compound	case	theory	remark	result
layer of SiH$_{3}$ adsorbed on the silicon/titanium-terminated (131) face of TiSi$_{2}$ in the C54 structure (indexed with a < b < c)	1.11 nm² cell	rev-vdW-DF2	not checked against measurements	average formation energy per adsorbate at a coverage of 0.9 nm⁻², relative to gas-phase SiH$_{4}$ and H$_{2}$ -1.44 eV; average formation energy per adsorbate at a coverage of 1.8 nm⁻², relative to gas-phase SiH$_{4}$ and H$_{2}$ -1.37 eV; average formation energy per adsorbate at a coverage of 2.7 nm⁻², relative to gas-phase SiH$_{4}$ and H$_{2}$ -1.30 eV; average formation energy per adsorbate at a coverage of 3.6 nm⁻², relative to gas-phase SiH$_{4}$ and H$_{2}$ -1.12 eV; average formation energy per adsorbate at a coverage of 4.5 nm⁻², relative to gas-phase SiH$_{4}$ and H$_{2}$ -1.02 eV; average formation energy per adsorbate at a coverage of 5.4 nm⁻², relative to gas-phase SiH$_{4}$ and H$_{2}$ -0.96 eV
Me-amd adlayer on Ru(10$\bar{1}$1)	1.59 nm² cell, Me-amd: N,N'-dimethylacetamidinate	optB88-vdW//rev-vdW-DF2	not checked against measurements	E$_{f}$/adsorbate (mean) at 0.6 per nm², gas references CH$_{4}$, NH$_{3}$ and H$_{2}$ 1.95 eV; E$_{f}$/adsorbate (mean) at 1.3 per nm², gas references CH$_{4}$, NH$_{3}$ and H$_{2}$ 2.05 eV; E$_{f}$/adsorbate (mean) at 1.9 per nm², gas references CH$_{4}$, NH$_{3}$ and H$_{2}$ 2.12 eV; E$_{f}$/adsorbate (mean) at 2.5 per nm², gas references CH$_{4}$, NH$_{3}$ and H$_{2}$ 2.17 eV; E$_{f}$/adsorbate (mean) at 3.2 per nm², gas references CH$_{4}$, NH$_{3}$ and H$_{2}$ 2.46 eV; E$_{f}$/adsorbate (mean) at 3.8 per nm², gas references CH$_{4}$, NH$_{3}$ and H$_{2}$ 2.77 eV
P adatom layer on the Si-terminated (112) face of tetragonal-phase MoSi$_{2}$	1.24 nm² cell	optB88-vdW//rev-vdW-DF2	not checked against measurements; the surface itself rearranges; lies above a mixture of thinner and denser layers in rev-vdW-DF2	average formation energy per adsorbate at a coverage of 9.7 nm⁻², relative to gas-phase PH$_{3}$ and H$_{2}$ -0.56 eV
Rh(111) bearing an EtCp adlayer	1.57 nm² cell	rev-vdW-DF2	not checked against measurements; a forced packing, past saturation	average formation energy per adsorbate at a coverage of 3.8 nm⁻², relative to gas-phase CH$_{4}$ and H$_{2}$ 5.92 eV
an adlayer of Me-amd on Si-terminated CoSi2(111)	1.49 nm² cell, Me-amd: N,N'-dimethylacetamidinate	RPBE//rev-vdW-DF2	not checked against measurements; at best metastable in rev-vdW-DF2; a forced packing, past saturation	E$_{f}$/adsorbate (mean) at 4.7 per nm², gas references CH$_{4}$, NH$_{3}$ and H$_{2}$ 7.02 eV
N overlayer of adatoms on Al-terminated RuAl(100)	1.07 nm² cell	optB88-vdW//rev-vdW-DF2	not checked against measurements	mean energy of formation per adsorbate from N$_{2}$(g) at 0.9 per nm² -0.66 eV; mean energy of formation per adsorbate from N$_{2}$(g) at 11.2 per nm² -0.83 eV
adlayer of MoCp on Mo(111)	1.2 nm² cell	optB88-vdW//rev-vdW-DF2	not checked against measurements	adlayer formation energy per adsorbate at 0.8/nm², with bulk Mo, gaseous CH$_{4}$ and gaseous H$_{2}$ as reference states 3.34 eV; adlayer formation energy per adsorbate at 1.7/nm², with bulk Mo, gaseous CH$_{4}$ and gaseous H$_{2}$ as reference states 3.41 eV; adlayer formation energy per adsorbate at 2.5/nm², with bulk Mo, gaseous CH$_{4}$ and gaseous H$_{2}$ as reference states 3.56 eV; adlayer formation energy per adsorbate at 3.3/nm², with bulk Mo, gaseous CH$_{4}$ and gaseous H$_{2}$ as reference states 3.59 eV
adsorbed CN on the (211) surface of iridium	1.09 nm² cell	RPBE//rev-vdW-DF2	-	E$_{f}$/adsorbate (mean) at 9.1 per nm², gas references CH$_{4}$, NH$_{3}$ and H$_{2}$ 3.00 eV; E$_{f}$/adsorbate (mean) at 11.0 per nm², gas references CH$_{4}$, NH$_{3}$ and H$_{2}$ 3.22 eV
adlayer of acac on Sc/Si-terminated ScSi(010) (axes c < a < b)	1.6 nm² cell, acac: acetylacetonate	RPBE//rev-vdW-DF2	not checked against measurements; lies above a mixture of thinner and denser layers in rev-vdW-DF2	E$_{f}$/adsorbate (mean) at 1.3 per nm², gas references CH$_{4}$, H$_{2}$O and H$_{2}$ 3.94 eV; E$_{f}$/adsorbate (mean) at 1.9 per nm², gas references CH$_{4}$, H$_{2}$O and H$_{2}$ 3.98 eV
an adlayer of SiCl on Ni/Si-terminated NiSi(111)	1.16 nm² cell	r²SCAN+rVV10//rev-vdW-DF2	not checked against measurements; at best metastable in rev-vdW-DF2	E$_{f}$/adsorbate (mean) at 10.4 per nm², gas references SiH$_{4}$, HCl and H$_{2}$ -0.94 eV
NH adlayer/ε-TaN(10$\bar{1}$1) (N-terminated)	1.12 nm² cell	RPBE//rev-vdW-DF2	not checked against measurements	average formation energy per adsorbate at a coverage of 0.9 nm⁻², relative to gas-phase NH$_{3}$ and H$_{2}$ -1.20 eV; average formation energy per adsorbate at a coverage of 3.6 nm⁻², relative to gas-phase NH$_{3}$ and H$_{2}$ -1.14 eV; average formation energy per adsorbate at a coverage of 4.5 nm⁻², relative to gas-phase NH$_{3}$ and H$_{2}$ -0.85 eV; average formation energy per adsorbate at a coverage of 7.1 nm⁻², relative to gas-phase NH$_{3}$ and H$_{2}$ -0.30 eV; average formation energy per adsorbate at a coverage of 8.0 nm⁻², relative to gas-phase NH$_{3}$ and H$_{2}$ -0.05 eV